Calculated properties

[SevenNet-0 (machine-learned potential)] tetragonal BaAl2Ge2 (space group I4/mmm), tin-for-germanium substitution (Sn_Ge), substituted fraction x = 1/10 (remark: doubtful: it relaxed to a cell whose proportions differ from the given one's by over 8%): substitution energy = 0.22 eV
[r²SCAN+D3(BJ)-ATM] orthorhombic La2CuZn4Ga3 (space group C222), indium-for-zinc substitution (In_Zn) (site 3 of 3), substituted fraction x = 1/12 (remark: doubtful): substitution energy = -0.22 eV
[r²SCAN] trigonal Sc3In2AlN6 (space group P-3m1), oxygen-for-nitrogen substitution (O_N) (site 3 of 3), substituted fraction x = 1/18: substitution energy = -1.80 eV
[vdW-DF3-opt1] tetragonal Ba2Zn4In3Sn (space group P-4m2), aluminum-for-zinc substitution (Al_Zn) (site 2 of 3), substituted fraction x = 1/16 (remark: doubtful: it includes the strain energy of another functional's geometry): substitution energy = -0.04 eV
[MACE-MPA-0 (machine-learned potential)] FeAl6 (space group Cmcm), Ga substituting for Fe, 1 in 4: substitution energy = 2.46 eV
[r²SCAN] cubic Au3Cu (space group Pm-3m), rhodium-for-copper substitution (Rh_Cu), substituted fraction x = 1/8: substitution energy = 0.67 eV
[MACE-MPA-0 (machine-learned potential)] alpha-Ta2C (space group P-3m1), Bi substituting for Ta, 1 in 18: substitution energy = 4.79 eV
[GGA-PBEsol] ZnO, palladium-for-zinc substitution (Pd_Zn), substituted fraction x = 1/18: substitution energy = 4.46 eV
[MS-B86bl] monoclinic Rh10GeAs4 (space group C2/m), silver-for-rhodium substitution (Ag_Rh) (site 4 of 5), substituted fraction x = 1/30 (remark: doubtful: it includes the strain energy of another functional's geometry): substitution energy = 0.77 eV
[SevenNet-0 (machine-learned potential)] Hf3TiN4 (space group P4/mmm), O substituting for N (next to 2 Hf and 4 Ti), 1 in 16: substitution energy = -1.00 eV
[optB88-vdW] D019 Ni3Sn, lutetium-for-tin substitution (Lu_Sn), substituted fraction x = 1/6: substitution energy = -1.37 eV
[r²SCAN+D3(BJ)] Hf3ZrS7Se (space group P3m1), I substituting for S (site 1 of 7), 1 in 28: substitution energy = 0.88 eV